First-principles data

Task: estimate the PBE+D3(BJ) result for WMoS4 (P-6m2, No. 187) (biaxially strained by -1% in the (0001) plane).
Answer: elastic strain energy 3.439 meV/atom and mean in-plane stress σ_∥ (positive = tensile) -3.045 GPa

Q: What does PET-MAD-S 1.6+D3(BJ) (machine-learned potential) give for TiZrS4 (P3m1, No. 156) (uniaxial [11-20] strain of +1.5%, laterally clamped)?
A: The elastic strain energy is 1.893 meV/atom and the uniaxial stress σ (positive in tension) is 1.910 GPa.

Task: estimate the MACE-MPA-0 (machine-learned potential) result for ScIn3O6 (R3, No. 146) (biaxially strained by +1.6% in the (0001) plane).
Answer: elastic strain energy 6.102 meV/atom and mean in-plane stress σ_∥ (positive = tensile) 4.693 GPa

Task: estimate the PET-MAD-S 1.6 (machine-learned potential) result for WTiO4 (Cmmm) (+1% uniaxial strain along [001]).
Answer: elastic strain energy 0.982 meV/atom and uniaxial stress σ (positive in tension) 2.769 GPa

Q: What does MACE-MPA-0 (machine-learned potential) give for MnNiB2P2 (Pm, No. 6) (biaxially strained by +1.2% in the (010) plane)?
A: The elastic strain energy is 2.499 meV/atom and the mean in-plane stress σ_∥ (positive = tensile) is 3.075 GPa.

Task: estimate the PET-OMAD-S (machine-learned potential) result for In7PAs3Sb3 (Imm2) (-3% biaxial strain in the (001) plane).
Answer: elastic strain energy 10.70 meV/atom and mean in-plane stress σ_∥ (positive = tensile) -1.911 GPa

Q: What does PBE+D3(BJ) give for Mo2Se3Te (P3m1, No. 156) (biaxially strained by -2% in the (0001) plane)?
A: The elastic strain energy is 11.45 meV/atom and the mean in-plane stress σ_∥ (positive = tensile) is -4.427 GPa.

Task: estimate the SevenNet-l3i5 (machine-learned potential) result for Ti3Co2NiSi3 (Amm2, No. 38) (biaxially strained by +2.25% in the (001) plane, cell otherwise fixed).
Answer: elastic strain energy 15.89 meV/atom and mean in-plane stress σ_∥ (positive = tensile) 8.273 GPa

Q: What does PBE+D3(BJ) give for Al4TeSe2S (P3m1) (+0.75% shear strain between [1-100] and [0001])?
A: The elastic strain energy is 0.058 meV/atom and the tangential stress is 0.073 GPa.

Task: estimate the SevenNet-l3i5 (machine-learned potential) result for Nb4TiN5 (I4/mmm, No. 139) (biaxially strained by +1% in the (100) plane, cell otherwise fixed).
Answer: elastic strain energy 3.567 meV/atom and mean in-plane stress σ_∥ (positive = tensile) 5.167 GPa

Task: estimate the CHGNet 0.3.0+D3(BJ) (machine-learned potential) result for AlN (biaxially strained by +0.8% in the (10-10) plane).
Answer: elastic strain energy 1.014 meV/atom and mean in-plane stress σ_∥ (positive = tensile) 1.944 GPa

Task: estimate the GGA-PBEsol result for kappa-Co3AlC ([110], [001] shear strain component = +3%).
Answer: elastic strain energy 2.761 meV/atom and tangential stress 2.951 GPa